Calculated properties

When MgMnCuPt (space group F-43m) is calculated with DFT (LDA) (remark: not the ground state), the D(E) averaged from about 0.2 eV below to about 0.2 eV above EF is 0.538 states/eV per atom, the average Fermi velocity is 5.543 10⁵ m/s, the spin polarization near the Fermi level is -30.13 % and the largest single-site spin moment (m_max) is 3.327 μ_B.